Calculated properties

crystal, symmetry, system, method, remark, specific surface energy [J/m²]
LaGeH(111) surface, Pnma, -, DFT (r2SCAN), -, 1.0
CuRbBr2(132) surface, Cmcm, -, r2SCAN+rVV10, -, 0.2
Ba10Bi7Nb3O30, P-1, (001) surface, r2SCAN+rVV10, -, 0.8
GeTe2, I-42d, (101) surface, r2SCAN+rVV10, may be polar, 0.5
eulytine (Bi4Si3O12), -, (100) face, r2SCAN+rVV10, -, 1.2
luzonite-type Ga3InP4(100) surface, -, -, DFT (r2SCAN), -, 1.1
AlVNi2(111) surface, Fm-3m, spin-paired calculation, DFT (r2SCAN), -, 2.3
Fe3ZrSi2(20-21) surface, P6/mmm, -, DFT (r2SCAN), -, 2.2
GaCd2AgS4(110) surface, Pmn21, -, DFT (r2SCAN), -, 0.3
Ga2Sr4O7(100) surface, P21/c, -, DFT (r2SCAN), -, 0.7
In5Se5Br(001) surface, Pmn21, -, DFT (r2SCAN), -, 0.3
NiSr2TeO6(101) surface, I4/m, -, r2SCAN+U, -, 1.2
ZrGeTe3(103) surface, Pnma, -, DFT (r2SCAN), -, 0.1
PbTlLiO4(001) surface, Imma, -, DFT (r2SCAN), -, 0.7
Sc2La2O(100) surface, P4/mmm, -, DFT (r2SCAN), -, 1.1
chalcopyrite AgGaSe2, I-42d, (211) surface, DFT (r2SCAN), -, 0.5
CrTa2(102) surface, I4/mmm, -, r2SCAN+rVV10, -, 3.1
Nb7Ta3(310) surface, C2/m, -, DFT (r2SCAN), -, 2.5
r-Al2Ti(116) surface, -, -, DFT (r2SCAN), -, 1.6
Pd2BaSb2(201) surface, P4/nmm, -, DFT (r2SCAN), -, 0.7
MnCu4Te4(112) surface, I-42m, -, DFT (r2SCAN), -, 0.3
hexagonal ZrO, P-62m, (21-30) surface, DFT (r2SCAN), -, 2.0
Al3CuNb2(11-20) surface, R-3m, -, DFT (r2SCAN), -, 2.3
Co3Fe8(110) surface, C2/m, -, DFT (r2SCAN), -, 2.8
ZnCaSr(101) surface, Pnma, -, DFT (r2SCAN), -, 0.5
beta-Pd3Mg(110) surface, -, -, DFT (r2SCAN), -, 1.6
GaSiO3, I41/a, (101) surface, DFT (r2SCAN), perhaps lowered by a distortion, 0.9
Dy3GaS6, Cmc21, (131) surface, r2SCAN+rVV10, -, 0.9
TiBi2O5(310) surface, Cmc21, -, r2SCAN+rVV10, -, 0.8
Hg2AcO(013) surface, P21/m, -, DFT (r2SCAN), -, 0.6
ZrRb4Te4(210) surface, P42/nmc, -, DFT (r2SCAN), -, 0.1
InCuLi2(331) surface, F-43m, -, DFT (r2SCAN), -, 0.8